Computed values

We ran r2SCAN meta-GGA on the rubidium gallium chromium oxide RbGaCr₂O₈ in C2/m and found that its root-mean-square displacement of chromium atoms along a at 298 K is 0.098 Å, its RMS atomic displacement (Cr, b axis, 298 K) is 0.082 Å, its 298 K rms displacement ⟨u_c²⟩^(1/2) of chromium atoms is 0.099 Å, its root-mean-square displacement of oxygen atoms along a at 298 K is 0.132 Å, its RMS atomic displacement (O, b axis, 298 K) is 0.122 Å and its 298 K rms displacement ⟨u_c²⟩^(1/2) of oxygen atoms is 0.131 Å. We ran r2SCAN meta-GGA on Na3VOS3 in Cmc21 and found that its root-mean-square displacement of sodium atoms along a at 298 K is 0.154 Å, its RMS atomic displacement (Na, b axis, 298 K) is 0.165 Å, its 298 K rms displacement ⟨u_c²⟩^(1/2) of sodium atoms is 0.156 Å, its root-mean-square displacement of vanadium atoms along a at 298 K is 0.104 Å, its RMS atomic displacement (V, b axis, 298 K) is 0.108 Å and its 298 K rms displacement ⟨u_c²⟩^(1/2) of vanadium atoms is 0.107 Å. When CaSb₄Te₇ in P3̄m1 is calculated with r2SCAN+rVV10, the 298 K rms displacement ⟨u_c²⟩^(1/2) of calcium atoms is 0.112 Å, the rms vibrational amplitude of calcium in a direction perpendicular to c at 298 K is 0.104 Å, the 298 K rms displacement ⟨u_c²⟩^(1/2) of antimony atoms is 0.141 Å, the rms vibrational amplitude of antimony in a direction perpendicular to c at 298 K is 0.111 Å, the 298 K rms displacement ⟨u_c²⟩^(1/2) of tellurium atoms is 0.117 Å and the rms vibrational amplitude of tellurium in a direction perpendicular to c at 298 K is 0.102 Å. When Ba₂Ag₂AsP in P6̄m2 is calculated with r2SCAN+rVV10, the 298 K rms displacement ⟨u_c²⟩^(1/2) of barium atoms is 0.095 Å, the rms vibrational amplitude of barium in a direction perpendicular to c at 298 K is 0.098 Å, the 298 K rms displacement ⟨u_c²⟩^(1/2) of silver atoms is 0.112 Å, the rms vibrational amplitude of silver in a direction perpendicular to c at 298 K is 0.102 Å, the 298 K rms displacement ⟨u_c²⟩^(1/2) of arsenic atoms is 0.129 Å and the rms vibrational amplitude of arsenic in a direction perpendicular to c at 298 K is 0.084 Å. We ran r2SCAN+rVV10 on Ba₂GaSbO in P2₁/m and found that its root-mean-square displacement of barium atoms along a at 298 K is 0.117 Å, its RMS atomic displacement (Ba, b axis, 298 K) is 0.100 Å, its 298 K rms displacement ⟨u_c²⟩^(1/2) of barium atoms is 0.109 Å, its root-mean-square displacement of gallium atoms along a at 298 K is 0.114 Å, its RMS atomic displacement (Ga, b axis, 298 K) is 0.109 Å and its 298 K rms displacement ⟨u_c²⟩^(1/2) of gallium atoms is 0.110 Å. We ran r2SCAN meta-GGA on the sodium copper scandium fluoride Na₂CuScF₇ in Pnma and found that its root-mean-square displacement of sodium atoms along a at 298 K is 0.129 Å, its RMS atomic displacement (Na, b axis, 298 K) is 0.121 Å, its 298 K rms displacement ⟨u_c²⟩^(1/2) of sodium atoms is 0.138 Å, its root-mean-square displacement of copper atoms along a at 298 K is 0.080 Å, its RMS atomic displacement (Cu, b axis, 298 K) is 0.085 Å and its 298 K rms displacement ⟨u_c²⟩^(1/2) of copper atoms is 0.099 Å. We ran r2SCAN meta-GGA on the barium copper oxide Ba₂CuO₃ in Immm and found that its root-mean-square displacement of oxygen atoms along a at 298 K is 0.108 Å, its RMS atomic displacement (O, b axis, 298 K) is 0.093 Å and its 298 K rms displacement ⟨u_c²⟩^(1/2) of oxygen atoms is 0.088 Å. We ran r2SCAN meta-GGA on the sodium gallium chromium oxide NaGaCr₂O₈ in C2/m and found that its root-mean-square displacement of chromium atoms along a at 298 K is 0.095 Å, its RMS atomic displacement (Cr, b axis, 298 K) is 0.075 Å, its 298 K rms displacement ⟨u_c²⟩^(1/2) of chromium atoms is 0.093 Å, its root-mean-square displacement of oxygen atoms along a at 298 K is 0.125 Å, its RMS atomic displacement (O, b axis, 298 K) is 0.108 Å and its 298 K rms displacement ⟨u_c²⟩^(1/2) of oxygen atoms is 0.119 Å. We ran r2SCAN meta-GGA on CaCuSeF in P4/nmm and found that its 298 K rms displacement ⟨u_c²⟩^(1/2) of calcium atoms is 0.101 Å, its rms vibrational amplitude of calcium in a direction perpendicular to c at 298 K is 0.090 Å, its 298 K rms displacement ⟨u_c²⟩^(1/2) of copper atoms is 0.132 Å, its rms vibrational amplitude of copper in a direction perpendicular to c at 298 K is 0.143 Å, its 298 K rms displacement ⟨u_c²⟩^(1/2) of selenium atoms is 0.096 Å and its rms vibrational amplitude of selenium in a direction perpendicular to c at 298 K is 0.093 Å. When Na₂Se₂O₇ in P1̄ is calculated with r2SCAN meta-GGA, the root-mean-square displacement of sodium atoms along a at 298 K is 0.160 Å, the RMS atomic displacement (Na, b axis, 298 K) is 0.136 Å, the 298 K rms displacement ⟨u_c²⟩^(1/2) of sodium atoms is 0.142 Å, the root-mean-square displacement of selenium atoms along a at 298 K is 0.111 Å, the RMS atomic displacement (Se, b axis, 298 K) is 0.110 Å and the 298 K rms displacement ⟨u_c²⟩^(1/2) of selenium atoms is 0.103 Å. When the indium gallium vanadium oxide In₂GaVO₆ in R3 is calculated with r2SCAN+U, the 298 K rms displacement ⟨u_c²⟩^(1/2) of indium atoms is 0.070 Å, the rms vibrational amplitude of indium in a direction perpendicular to c at 298 K is 0.062 Å, the 298 K rms displacement ⟨u_c²⟩^(1/2) of gallium atoms is 0.067 Å, the rms vibrational amplitude of gallium in a direction perpendicular to c at 298 K is 0.062 Å, the 298 K rms displacement ⟨u_c²⟩^(1/2) of vanadium atoms is 0.063 Å and the rms vibrational amplitude of vanadium in a direction perpendicular to c at 298 K is 0.059 Å. When LaCrO4 in P21/c is calculated with r2SCAN+U, the root-mean-square displacement of lanthanum atoms along a at 298 K is 0.078 Å, the RMS atomic displacement (La, b axis, 298 K) is 0.077 Å, the 298 K rms displacement ⟨u_c²⟩^(1/2) of lanthanum atoms is 0.080 Å, the root-mean-square displacement of chromium atoms along a at 298 K is 0.067 Å, the RMS atomic displacement (Cr, b axis, 298 K) is 0.077 Å and the 298 K rms displacement ⟨u_c²⟩^(1/2) of chromium atoms is 0.076 Å. We ran r2SCAN+rVV10 on As2SeS2 in P21/c and found that its root-mean-square displacement of sulfur atoms along a at 298 K is 0.169 Å, its RMS atomic displacement (S, b axis, 298 K) is 0.125 Å and its 298 K rms displacement ⟨u_c²⟩^(1/2) of sulfur atoms is 0.114 Å. When Bi4O7 in P-1 is calculated with r2SCAN meta-GGA, the root-mean-square displacement of bismuth atoms along a at 298 K is 0.081 Å, the RMS atomic displacement (Bi, b axis, 298 K) is 0.091 Å, the 298 K rms displacement ⟨u_c²⟩^(1/2) of bismuth atoms is 0.085 Å, the root-mean-square displacement of oxygen atoms along a at 298 K is 0.114 Å, the RMS atomic displacement (O, b axis, 298 K) is 0.120 Å and the 298 K rms displacement ⟨u_c²⟩^(1/2) of oxygen atoms is 0.104 Å. When yttrium oxyfluoride in P2₁/c is calculated with r2SCAN meta-GGA, the root-mean-square displacement of yttrium atoms along a at 298 K is 0.063 Å, the RMS atomic displacement (Y, b axis, 298 K) is 0.062 Å, the 298 K rms displacement ⟨u_c²⟩^(1/2) of yttrium atoms is 0.064 Å, the root-mean-square displacement of oxygen atoms along a at 298 K is 0.082 Å, the RMS atomic displacement (O, b axis, 298 K) is 0.069 Å and the 298 K rms displacement ⟨u_c²⟩^(1/2) of oxygen atoms is 0.071 Å. We ran r2SCAN+U on perovskite samarium manganite and found that its root-mean-square displacement of oxygen atoms along a at 298 K is 0.080 Å, its RMS atomic displacement (O, b axis, 298 K) is 0.074 Å and its 298 K rms displacement ⟨u_c²⟩^(1/2) of oxygen atoms is 0.075 Å. When the scandium sulfide Sc₃S₄ in C2/m is calculated with r2SCAN meta-GGA, the root-mean-square displacement of scandium atoms along a at 298 K is 0.085 Å, the RMS atomic displacement (Sc, b axis, 298 K) is 0.082 Å, the 298 K rms displacement ⟨u_c²⟩^(1/2) of scandium atoms is 0.082 Å, the root-mean-square displacement of sulfur atoms along a at 298 K is 0.081 Å, the RMS atomic displacement (S, b axis, 298 K) is 0.080 Å and the 298 K rms displacement ⟨u_c²⟩^(1/2) of sulfur atoms is 0.081 Å. We ran r2SCAN+U on K₂MnF₅·H₂O in P2₁/m and found that its root-mean-square displacement of fluorine atoms along a at 298 K is 0.170 Å, its RMS atomic displacement (F, b axis, 298 K) is 0.153 Å and its 298 K rms displacement ⟨u_c²⟩^(1/2) of fluorine atoms is 0.196 Å. We ran r2SCAN meta-GGA on the francium thallium fluoride Fr₂TlF₃ in Cmcm and found that its root-mean-square displacement of fluorine atoms along a at 298 K is 0.181 Å, its RMS atomic displacement (F, b axis, 298 K) is 0.194 Å and its 298 K rms displacement ⟨u_c²⟩^(1/2) of fluorine atoms is 0.190 Å. When Ti₆CN₂ in P4₂/mnm is calculated with r2SCAN meta-GGA, the 298 K rms displacement ⟨u_c²⟩^(1/2) of titanium atoms is 0.056 Å, the rms vibrational amplitude of titanium in a direction perpendicular to c at 298 K is 0.060 Å, the 298 K rms displacement ⟨u_c²⟩^(1/2) of carbon atoms is 0.059 Å, the rms vibrational amplitude of carbon in a direction perpendicular to c at 298 K is 0.065 Å, the 298 K rms displacement ⟨u_c²⟩^(1/2) of nitrogen atoms is 0.058 Å and the rms vibrational amplitude of nitrogen in a direction perpendicular to c at 298 K is 0.062 Å. When GaRhSe3 in Pnma is calculated with r2SCAN+rVV10, the root-mean-square displacement of gallium atoms along a at 298 K is 0.112 Å, the RMS atomic displacement (Ga, b axis, 298 K) is 0.097 Å, the 298 K rms displacement ⟨u_c²⟩^(1/2) of gallium atoms is 0.109 Å, the root-mean-square displacement of rhodium atoms along a at 298 K is 0.082 Å, the RMS atomic displacement (Rh, b axis, 298 K) is 0.072 Å and the 298 K rms displacement ⟨u_c²⟩^(1/2) of rhodium atoms is 0.084 Å. When TiGeO₄ in Cmmm is calculated with r2SCAN meta-GGA, the root-mean-square displacement of titanium atoms along a at 298 K is 0.069 Å, the RMS atomic displacement (Ti, b axis, 298 K) is 0.063 Å, the 298 K rms displacement ⟨u_c²⟩^(1/2) of titanium atoms is 0.061 Å, the root-mean-square displacement of germanium atoms along a at 298 K is 0.058 Å, the RMS atomic displacement (Ge, b axis, 298 K) is 0.056 Å and the 298 K rms displacement ⟨u_c²⟩^(1/2) of germanium atoms is 0.047 Å. When X1-lutetium oxyorthosilicate is calculated with r2SCAN meta-GGA, the root-mean-square displacement of lutetium atoms along a at 298 K is 0.067 Å, the RMS atomic displacement (Lu, b axis, 298 K) is 0.061 Å, the 298 K rms displacement ⟨u_c²⟩^(1/2) of lutetium atoms is 0.068 Å, the root-mean-square displacement of silicon atoms along a at 298 K is 0.062 Å, the RMS atomic displacement (Si, b axis, 298 K) is 0.055 Å and the 298 K rms displacement ⟨u_c²⟩^(1/2) of silicon atoms is 0.064 Å. When the gallium vanadium oxide GaVO₃ in Cmcm is calculated with r2SCAN+U, the root-mean-square displacement of oxygen atoms along a at 298 K is 0.069 Å, the RMS atomic displacement (O, b axis, 298 K) is 0.065 Å and the 298 K rms displacement ⟨u_c²⟩^(1/2) of oxygen atoms is 0.073 Å.